Computed values

Zr-terminated zirconium tin carbide (0001)–molybdenum(110) interface by r2SCAN+rVV10 => work of separation 4.39 J/m², work of adhesion (at most twice the metal's surface energy) 4.39 J/m², contact angle 72.4 degrees, spacing 2.55 Å
Zn2PN3(100) (Cmc21) covered by potassium phosphide (10-10) (P63/mmc), lattice match 2 by r2SCAN+rVV10 => work of separation 0.856 J/m², shortest distance across 2.27 Å, interface dipole -1.89 eV
R-3m NaErS2(0001) on R-3m TlErS2(0001) by r2SCAN+rVV10 => work of separation 0.875 J/m², shortest distance across 3.02 Å, interface dipole -1.56 eV
tin telluride (100) (Fm-3m) covered by lead telluride (100) (Fm-3m) by r2SCAN+rVV10 => work of separation 0.689 J/m², shortest distance across 3.18 Å, interface dipole -0.143 eV
Fm-3m NdS(100) on P41212 Ti5Si4(001) by r2SCAN+rVV10 => work of separation 1.61 J/m², shortest distance across 2.33 Å, contact potential -1.29 eV
Ga2AsP(100) (P-4m2) [zincblende (110)] covered by aluminum arsenide (110) (F-43m) by r2SCAN+rVV10 => work of separation 2.04 J/m², shortest distance across 2.37 Å, interface dipole -0.106 eV
gallium oxide (01-12) (R-3c) covered by gadolinium niobate (010) (C2/c) by r2SCAN+rVV10 => work of separation 2.11 J/m², shortest distance across 1.93 Å, interface dipole -0.584 eV
Fm-3m NaBr(100) on I-42d ZnSnAs2(100) by r2SCAN+rVV10 => work of separation 0.348 J/m², shortest distance across 2.99 Å, interface dipole -0.533 eV
magnesium dititanate (110) (Cmcm) covered by lithium chloride (100) (Fm-3m) by r2SCAN+rVV10 => work of separation 0.577 J/m², shortest distance across 1.96 Å, interface dipole -0.0456 eV
tellurium(10-10) (P3121) covered by sodium chloride (100) (Fm-3m) by r2SCAN+rVV10 => work of separation 0.179 J/m², shortest distance across 3.36 Å, interface dipole -0.0775 eV
Bi2In4S9(100) (P21/m) covered by rubidium fluoride (100) (Fm-3m) by r2SCAN+rVV10 => work of separation 0.274 J/m², shortest distance across 2.16 Å, interface dipole -3.03 eV
barium calcium tungstate (110) (I4/m) covered by lithium fluoride (100) (Fm-3m) by r2SCAN+rVV10 => work of separation 0.553 J/m², shortest distance across 1.88 Å, interface dipole 0.636 eV
yttrium tantalate (001) (P2/c) covered by YPt2(110) (Fd-3m) by r2SCAN+rVV10 (remark: this method failed a lab check: work of separation) => work of separation 1.74 J/m²
lead zirconate (001) (Pbam) covered by gold(100) (Fm-3m) by r2SCAN+rVV10 (remark: this method failed a lab check: work of separation) => work of separation 1.12 J/m²
F-43m SiGe(110) on I-42d CaGeN2(110) by r2SCAN+rVV10 => work of separation 2.11 J/m², shortest distance across 1.72 Å, interface dipole 1.25 eV
zinc selenide (100) (F-43m) covered by zinc gallium selenide (100) (I-4) by r2SCAN+rVV10 => work of separation 1.58 J/m², shortest distance across 2.36 Å, interface dipole -0.579 eV